Calculated properties

1. clean m-HfO2(001), surface Hf atom (bonded to 5 O, and to 2 O of the adsorbate; 1.1 Å below the adsorbate-free surface's top heavy atom) beside reacted acetic acid (split into C2H3O (on Hf and O) and OH (on Hf)), surface coverage 0.95 nm⁻²: HSE06 ΔSCF on r2SCAN+rVV10 geometries (remark: its lab check passed, but had no case like this; the surface is metastable, as it has a lower form; its calibration, in a metal, may not carry over; other products may be lower; less sure for a transition metal in a compound) Hf 4f7/2 BE (vs. E_vac of the adsorbate-free surface, one-point calibration to experiment) 22.25 eV